DFT results

* trigonal MoN4Nb2Zr in P-3m1, -2% biaxial strain parallel to (11-20): DFT (PBEsol) avg. in-plane stress (+ = tension) -12.53 GPa
* hexagonal CrN2W in P-6m2, -0.5% biaxial strain parallel to (0001): DFT (PBEsol) (remark: doubtful) avg. in-plane stress (+ = tension) -3.646 GPa
* SnSi5C2Ge4 in Pm, -0.5% biaxial strain in the (001) plane: DFT (PBEsol) avg. in-plane stress (+ = tension) -0.947 GPa
* La-123 (Ba2Cu3LaO7), +3% biaxial strain parallel to (001): DFT (PBEsol) avg. in-plane stress (+ = tension) 7.285 GPa